Calculated properties

We ran a search for hops corrected in HSE06 (with a learned potential, which alone relaxed some or all structures) on tetragonal HfSn₂O₄ (P4₂/mbc) (ion: Cu, by: interstitial, directions: 1) and found that its HSE06 migration barrier of interstitial Cu along the lowest-energy path is 0.57 eV. When trigonal Y₂Zr₄C₃N₃ (P3m1) is calculated with r²SCAN, the mass per unit volume is 6.40 g/cm^3, the E_coh is 7.12 eV atom⁻¹ and the total DOS at the Fermi energy is 0.146 per eV per atom. When rhombohedral Sc₄O₄(OH)₂Se (R-3m) is calculated with vdW-DF-cx, the mass per unit volume is 4.02 g/cm^3 and the energy above the lowest-energy combination of other phases is 60 meV/atom. When rhombohedral Hf₉Zr₁₂N₂₂ (R-3m) is calculated with r²SCAN, the magnetization M is 0.00 μ_B/atom.